Compound	Method	Remark	D_0 [eV]
dissociation of CoCl(OH) into Co(OH) and Cl in the gas phase	B2GP-PLYP-D3(BJ)//ωB97X-D3(BJ)	not checked against measurements	4.62